{"formula": "amorphous In-Zn oxide (In:Zn = 1:5)", "case": "Zn atom (bonded to 4 O at 1.94 to 2.08 Å), defect-free, quenched sample 1", "xc": "HSE06 on r2SCAN geometries", "remark": "such values missed their lab check; a learned potential made the glass", "quadrupole coupling C_Q of ⁶⁷Zn [MHz]": -18.7}
{"formula": "a-GaZnO (Ga:Zn = 1:1)", "case": "Zn atom (neighbours O at 1.89, 1.95, 1.95 and 2.11 Å; nearest metal Zn at 2.81 Å; 2.24 Å from the defect) at an O vacancy (charge +2; the missing O was bonded to 1 Ga and 3 Zn; nearest metals Ga at 2.1 Å, Zn at 2.2 Å, Zn at 2.2 Å, Zn at 2.2 Å and Ga at 3.0 Å)", "xc": "HSE06 on r2SCAN geometries", "remark": "such values missed their lab check; a learned potential made the glass; includes a lasting rearrangement of the glass", "quadrupole coupling C_Q of ⁶⁷Zn [MHz]": 28.4, "field-gradient asymmetry η": 0.46}
{"formula": "amorphous In-Ga-Zn-O (In:Ga:Zn = 5:1:6)", "case": "Zn atom (bonded to 4 O; 3.14 Å from the defect) at an O vacancy holding two H (charge 0; as two H on metals; the missing O was bonded to 2 In and 1 Ga; nearest metals Ga at 1.8 Å, In at 2.1 Å, Zn at 3.0 Å, In at 3.2 Å and Zn at 3.4 Å)", "xc": "LAK on r2SCAN geometries", "remark": "such values missed their lab check; a learned potential made the glass; includes a lasting rearrangement of the glass", "quadrupole coupling C_Q of ⁶⁷Zn [MHz]": 19.0}
{"formula": "amorphous InGaZnO4", "case": "Zn atom (bonded to 6 O; 3.92 Å from the defect) at an O vacancy holding two H (charge 0; as two H on metals; the missing O was bonded to 3 In and 1 Ga; nearest metals Ga at 1.7 Å, In at 2.1 Å, In at 2.3 Å, In at 2.6 Å and Zn at 3.4 Å)", "xc": "HSE06 on r2SCAN geometries", "remark": "such values missed their lab check; a learned potential made the glass", "quadrupole coupling C_Q of ⁶⁷Zn [MHz]": 17.4}
{"formula": "a-InZnO (In:Zn = 1:1)", "case": "Zn atom (bonded to 4 O; 3.07 Å from the defect) at interstitial H (charge -1; as H on metal; nearest metals Zn at 1.7 Å, In at 1.8 Å, In at 3.1 Å, Zn at 3.1 Å and In at 3.3 Å)", "xc": "r2SCAN", "remark": "such values missed their lab check; a learned potential made the glass; usually not the lowest form at this charge; includes a lasting rearrangement of the glass; the sign means little, as η is near 1", "quadrupole coupling C_Q of ⁶⁷Zn [MHz]": -17.1, "field-gradient asymmetry η": 0.97}
{"formula": "a-InZnO (In:Zn = 1:3)", "case": "Zn atom (bonded to 4 O; 3.06 Å from the defect) at an O vacancy (charge 0; the missing O was bonded to 2 In and 1 Zn; nearest metals Zn at 1.6 Å, In at 1.9 Å, In at 2.3 Å, Zn at 2.7 Å and Zn at 3.1 Å)", "xc": "LAK on r2SCAN geometries", "remark": "such values missed their lab check; a learned potential made the glass; it may ionize in a larger cell", "quadrupole coupling C_Q of ⁶⁷Zn [MHz]": -27.6}
{"formula": "amorphous In-Ga-Zn oxide (In:Ga:Zn = 1:1:2)", "case": "Zn atom (bonded to 4 O; 2.89 Å from the defect) at interstitial H (charge -1; as a hydroxyl; nearest metals Ga at 2.4 Å, In at 2.6 Å, Zn at 2.9 Å, Ga at 3.1 Å and Ga at 3.3 Å)", "xc": "r2SCAN", "remark": "such values missed their lab check; a learned potential made the glass; metals trap two of the electrons, and in HSE06 such forms are almost never as stable as charge +1; includes a lasting rearrangement of the glass", "quadrupole coupling C_Q of ⁶⁷Zn [MHz]": 16.6, "field-gradient asymmetry η": 0.49}
{"formula": "amorphous In-Ga-Zn-O (In:Ga:Zn = 1:3:6)", "case": "Zn atom (bonded to 4 O; 2.54 Å from the defect) at an O vacancy (charge +2; the missing O was bonded to 4 Zn; nearest metals Zn at 2.2 Å, Zn at 2.3 Å, Zn at 2.5 Å, Zn at 2.6 Å and Zn at 2.7 Å)", "xc": "LAK on r2SCAN geometries", "remark": "such values missed their lab check; a learned potential made the glass", "quadrupole coupling C_Q of ⁶⁷Zn [MHz]": 32.5}
{"formula": "amorphous In-Ga-Zn-O (In:Ga:Zn = 4:2:3)", "case": "Zn atom (bonded to 4 O; 2.30 Å from the defect) at interstitial H (charge +1; as a hydroxyl; nearest metals Zn at 2.3 Å, Zn at 2.4 Å, In at 2.7 Å, In at 2.8 Å and Ga at 2.9 Å)", "xc": "LAK on r2SCAN geometries", "remark": "such values missed their lab check; a learned potential made the glass; the structure isn't a minimum in HSE06; includes a lasting rearrangement of the glass", "quadrupole coupling C_Q of ⁶⁷Zn [MHz]": 12.5}
{"formula": "amorphous In-Ga-Zn-O (In:Ga:Zn = 1:3:2)", "case": "Zn atom (bonded to 4 O at 1.87 to 2.04 Å), defect-free, quenched sample 5", "xc": "HSE06 on r2SCAN geometries", "remark": "such values missed their lab check; a learned potential made the glass", "quadrupole coupling C_Q of ⁶⁷Zn [MHz]": 26.9}
{"formula": "amorphous In-Ga-Zn-O (In:Ga:Zn = 2:1:2)", "case": "Zn atom (bonded to 5 O; 3.47 Å from the defect) at an O vacancy holding one H (charge +1; as H on metal; the missing O was bonded to 1 In, 1 Ga and 1 Zn; nearest metals Ga at 1.6 Å, Zn at 2.0 Å, In at 2.4 Å, Zn at 3.5 Å and Zn at 3.7 Å)", "xc": "r2SCAN", "remark": "such values missed their lab check; a learned potential made the glass", "quadrupole coupling C_Q of ⁶⁷Zn [MHz]": -14.3, "field-gradient asymmetry η": 0.83}
{"formula": "amorphous In-Ga-Zn oxide (In:Ga:Zn = 1:1:4)", "case": "Zn atom (bonded to 4 O; 3.30 Å from the defect) at an O vacancy holding one H (charge -1; as H on metal; the missing O was bonded to 4 Zn; nearest metals Zn at 1.1 Å, Zn at 1.6 Å, Zn at 2.2 Å, Zn at 3.2 Å and Zn at 3.3 Å)", "xc": "LAK on r2SCAN geometries", "remark": "such values missed their lab check; a learned potential made the glass; metals trap two of the electrons, and in HSE06 such forms are almost never as stable as charge +1; includes a lasting rearrangement of the glass", "quadrupole coupling C_Q of ⁶⁷Zn [MHz]": -12.4}
{"formula": "amorphous In-Ga-Zn oxide (In:Ga:Zn = 3:1:2)", "case": "Zn atom (bonded to 3 O; to 4 O without the defect; 2.37 Å from the defect) at an O vacancy (charge 0; the missing O was bonded to 1 In, 1 Ga and 2 Zn; nearest metals Ga at 1.8 Å, Zn at 1.9 Å, Zn at 2.4 Å, In at 2.5 Å and In at 3.4 Å)", "xc": "HSE06 on r2SCAN geometries", "remark": "such values missed their lab check; a learned potential made the glass", "quadrupole coupling C_Q of ⁶⁷Zn [MHz]": 51.0}
{"formula": "amorphous In-Ga-Zn-O (In:Ga:Zn = 4:1:1)", "case": "Zn atom (bonded to 5 O at 1.92 to 2.16 Å), defect-free, quenched sample 2", "xc": "HSE06 on r2SCAN geometries", "remark": "such values missed their lab check; a learned potential made the glass", "quadrupole coupling C_Q of ⁶⁷Zn [MHz]": -19.8}
{"formula": "a-InZnO (In:Zn = 1:2)", "case": "Zn atom (bonded to 3 O; 3.81 Å from the defect) at an O vacancy holding one H (charge -1; as H on metal; the missing O was bonded to 1 In and 2 Zn; nearest metals Zn at 1.8 Å, Zn at 2.0 Å, In at 2.2 Å, In at 3.2 Å and Zn at 3.3 Å)", "xc": "HSE06 on r2SCAN geometries", "remark": "such values missed their lab check; a learned potential made the glass; it may ionize in a larger cell; metals trap two of the electrons, and in HSE06 such forms are almost never as stable as charge +1", "quadrupole coupling C_Q of ⁶⁷Zn [MHz]": 51.3}
{"formula": "amorphous In-Ga-Zn oxide (In:Ga:Zn = 2:1:3)", "case": "Zn atom (bonded to 5 O; to 6 O without the defect; 2.53 Å from the defect) at an O vacancy (charge +2; the missing O was bonded to 1 In, 1 Ga and 2 Zn; nearest metals Zn at 1.8 Å, In at 2.1 Å, Zn at 2.5 Å, Ga at 2.7 Å and Zn at 3.1 Å)", "xc": "r2SCAN", "remark": "such values missed their lab check; a learned potential made the glass; includes a lasting rearrangement of the glass", "quadrupole coupling C_Q of ⁶⁷Zn [MHz]": -14.4, "field-gradient asymmetry η": 0.29}